Simulation summary

r2SCAN gives VNbK$_2$O$_6$ (No. 6) a cell volume per atom of 12.5 Å³ per atom. HSE06 predicts that MoTiNa$_2$O$_6$ (No. 146) has a static dielectric constant ε$_0$ of 17.0. r2SCAN predicts that inverse Heusler RhFe$_2$Ge has a max. atomic moment of 3.02 μB, a net magnetization of 1.25 T, a Fermi-level spin polarization magnitude of 22 % and a ferromagnetic stabilization energy relative to the lowest competing magnetic order of 137 meV per magnetic atom. PBE predicts that L10 IrTa has a total magnetic moment per atom of 0.00 μB per atom. r2SCAN+rVV10 predicts that CsYO2 (P63/mmc) has a cell volume per atom of 18.2 Å³ per atom. r2SCAN+rVV10 with independent particles and HSE06's gap, at long wavelengths gives CaLi$_2$TeI$_2$ (No. 139) an independent-particle birefringence Δn in the long-wavelength limit of 0.049 and a zero-frequency IPA refractive index n(0) of 2.13. r2SCAN+rVV10 gives WTlKO$_4$ (No. 19) a maximum Brillouin figure of merit n⁷p²/(ρv) of 403.1 10⁻⁹ m² s/kg, a dn_avg/dP of 26.07 10⁻³ per GPa, a largest stress-optical coefficient of 20.27 per TPa and a max. AOFM for longitudinal acoustic waves of 38.8 10⁻¹⁵ s³/kg. r2SCAN predicts that Na$_3$SeO$_3$F (No. 160) has a maximum thickness-mode coupling k_t² for longitudinal bulk acoustic waves of 1.8 %, a highest longitudinal piezoelectric charge constant of 6.0 pC/N, an e$_{33}$,max of 0.29 C/m2, a highest longitudinal piezoelectric g constant of 115.4 mV m/N, a hydrostatic piezoelectric coefficient d$_h$ of 0.8 pC/N and a maximum shear piezoelectric coefficient of 9.4 pC/N. r2SCAN+rVV10 gives MgLi$_2$Br$_4$ (No. 121) a static dielectric constant ε$_0$ of 4.4. r2SCAN's bands with HSE06's correction to the gap (with spin-orbit coupling) predicts that AgCl (No. 194) (temperature: 300, carriers: holes, doping: 19) has a theoretical band gap including spin-orbit coupling of 2.32 eV. Experimentally, AgCl (rock-salt, Fm-3m) has a band gap of 3.2 eV (300 K, indirect). r2SCAN gives CsCl-type PdMg (No. 221) a density of 6.86 g/cc and a DOS(E$_F$) of 0.41 per eV per atom. linear response in PBEsol predicts that Ta2Nb (I4/mmm) has an electron-phonon coupling parameter λ$_{el}$-ph of 0.99. r2SCAN gives CaLiAs (No. 62) an enthalpy of formation of -1.23 eV/atom. PBEsol predicts that SnTi$_2$C MAX phase (No. 194) has a PBEsol orientation-averaged coefficient of linear thermal expansion α at 300 K in the full quasiharmonic approximation of 8.1 10⁻⁶/K, a fraction of the positive thermal expansion canceled by negative-Grüneisen modes at 300 K (PBEsol) of 0.0 % and a PBEsol thermal expansion mismatch with 8 × 10⁻⁶/K (average linear coefficient from 300 to 1000 K) of 1.0 10⁻⁶/K. As measured, SnTi2C (P63/mmc) has a linear thermal expansion coefficient of 10 10⁻⁶/K (211 MAX phase, polycrystal, dilatometry). r2SCAN predicts that Ho9Ti6TaO28 (R-3m) (remark: 4f moments left out) has a total magnetic moment per atom of 0.00 μB per atom. r2SCAN predicts that LiNaAs$_2$S$_4$ (No. 7) has a density of 2.92 g/cc, a formation energy with respect to competing phases of 5 meV per atom and a cohesion energy of 3.23 eV/atom. r2SCAN, of the electrons alone, at long wavelengths predicts that AgTlTe (No. 62) has a refr. index of 3.837 and an optical birefringence of 0.298. r2SCAN+rVV10 gives Tl$_2$SeI$_2$Br$_4$ (No. 87) (remark: without LO-TO splitting) a highest optical phonon frequency at Γ of 198 1/cm. PBEsol gives NaSrHg2Sn2 (P-6m2) a phonon-limited resistivity along the most conductive direction at 300 K of 37.65 micro-ohm cm, a maximum-to-minimum directional resistivity ratio of 1.60, a ρ$_{ph}$(77 K) from Ziman's resistivity formula of 11.77 micro-ohm cm, a temperature coefficient of resistivity (TCR) due to electron-phonon scattering at 300 K of 0.34 % per K, a Drude relaxation time at 300 K of 5.5 fs and a Drude plasma frequency ω$_p$ from PBEsol of 4.22 eV. r2SCAN predicts that Tl$_2$Si$_4$O$_9$ (No. 176) has a cell volume per atom of 12.5 Å³ per atom. r2SCAN+rVV10 gives BaMgGeH (P4/nmm) a total magnetic moment per atom of 0.00 μB per atom. r2SCAN predicts that WC-type RuB has an electrical resistivity of a square nanowire 8 nm wide at 300 K (r2SCAN) of 11.1 micro-ohm cm. PBEsol, for the best-conducting or the mean polarisation gives SrZrSe2 (P4/mmm) (wavelength: 633, thickness: 10) a lowest plasmon energy (best-conducting or mean polarization) of 2.01 eV. r2SCAN gives Zr$_2$ThGeO$_8$ (No. 121) a cell volume per atom of 12.2 Å³ per atom.